Computed values

Compound & Symmetry & Functional & ρ [g/cm^3] & Nearest-neighbor distance averaged over all atoms [Å] & Lattice constant a [Å] & Cell parameter along the c axis [Å] & Na-site bond length averaged over the 13 nearest neighbours [Å] \\
\hline
ordered NaMg₀.₅Cd₀.₅As & No. 115 & DFT-r2SCAN & 3.996 & 2.815 & 4.376 & 7.216 & 3.408 \\